Q: What does hybrid DFT (HSE06) give for monoclinic La2NbO5 (C2/m, monoclinic)?
A: The computed energy gap is 1.67 eV.

Task: estimate the DFT (r2SCAN) result for orthorhombic ordered Sr0.5Ca0.5Zn (Pmc21, orthorhombic).
Answer: average volume per atom 29.0 Å^3/atom

Task: estimate the hybrid DFT (HSE06) result for monoclinic In5As3S3 (Cm, monoclinic).
Answer: computed energy gap 1.50 eV

Q: What does DFT (r2SCAN) give for a (10-1)-oriented surface of monoclinic HfTi2O6 (C2/m, monoclinic)?
A: The surface energy is 0.92 J m-2.

Task: estimate the DFT (r2SCAN) result for monoclinic Mn2RhTe6 (P21/c, monoclinic).
Answer: average volume per atom 25.8 Å^3/atom

Task: estimate the DFT (r2SCAN) result for a (110)-oriented surface of L21 ScPd2Al (remark: on (110), next to Pd and Sc).
Answer: E_ads(dissociated CH4, adjacent fragments, r2SCAN) 0.40 eV

In the lab, VO2 (P21/c) shows a band gap of 0.7 eV (monoclinic M1, approximate, insulating phase below 68 C).
Task: estimate the r2SCAN+U result for VO2(M1) (P21/c, monoclinic).
Answer: computed energy gap 0.50 eV

Q: What does DFT (r2SCAN) give for hexagonal Lu2TlC (P63/mmc, hexagonal)?
A: The shear modulus is 51 GPa and the elastic modulus is 127 GPa.

Task: estimate the the study of a defect (r2SCAN, against HSE06's band edges) result for a lithium interstitial defect in orthorhombic BaZn2O3 (Immm, orthorhombic).
Answer: energy of formation of the defect with the Fermi energy at the gap centre, in the growth limit that favours it 1.10 eV and formation energy of the interstitial with the Fermi level at midgap, referenced to the pure element -0.30 eV

Q: What does r2SCAN+U give for MgCrTi(PO4)3 (R3c)?
A: The crystallographic density Dx is 3.17 g/cm^3 and the energy relative to competing phases is 4 meV/atom.

Q: What does r2SCANh give for Bi3GaTa12O36 (Cm)?
A: The average volume per atom is 12.8 Å^3/atom.

Task: estimate the hybrid DFT (HSE06) result for monoclinic Ba2AlSe4 (P21/c, monoclinic).
Answer: computed energy gap 1.93 eV

Task: estimate the DFT (r2SCAN) result for SrCu9Si2 (I41/amd).
Answer: average volume per atom 13.7 Å^3/atom

Task: estimate the r2SCANh result for rhombohedral Ca12Bi7Ge12AsO48 (R-3, rhombohedral).
Answer: E_f -2.18 eV atom⁻¹

As measured, HfAl (amorphous) has a density of 8.34 g/cm³ (mechanically alloyed powder, hot pressed to full density).
Q: What does DFT (r2SCAN) give for HfAl (Pnma)?
A: The crystallographic density Dx is 9.14 g/cm^3, the energy relative to competing phases is 81 meV/atom, the cohesion energy is 5.37 eV atom⁻¹ and the N(EF) is 0.43 per eV per atom.

Q: What does DFT (r2SCAN) give for a neutral titanium monovacancy in monoclinic ThTi2O6 (C2/c, monoclinic)?
A: The net moment change per monovacancy (ΔM_vac) is 2 μB.

Task: estimate the DFT (r2SCAN) result for BaZr5O11 (P21/c).
Answer: average volume per atom 14.8 Å^3/atom

Task: estimate the DFT (r2SCAN) result for the (21-32) surface of SrPd3In2 (P6/mmm).
Answer: surface energy 1.07 J m-2

Task: estimate the DFT (r2SCAN) result for a (011)-oriented surface of orthorhombic TiNbOs (Cmcm, orthorhombic).
Answer: surface energy 2.90 J m-2

Q: What does r2SCAN+rVV10 give for monoclinic Ga2Se5 (C2, monoclinic)?
A: The crystallographic density Dx is 5.03 g/cm^3 and the cohesion energy is 3.26 eV atom⁻¹.

Task: estimate the r2SCAN+U result for tetragonal GdVO4 (I41/a, tetragonal).
Answer: magnetization M 0.00 μ_B/atom

Task: estimate the PET-MAD, in a cluster expansion on structures that the potential relaxed and DFT didn't result for Zr4ZnGa10Al (P4mm) (pair: Ga Zn).
Answer: cluster-expansion ordering energy based on a machine-learned interatomic potential -4 meV/atom

Task: estimate the DFT (r2SCAN) result for Fe8Ga (I4/mmm).
Answer: average volume per atom 12.0 Å^3/atom

Q: What does r2SCAN+rVV10 give for CaLa2Te3 (P-3m1)?
A: The magnetization M is 0.00 μ_B/atom.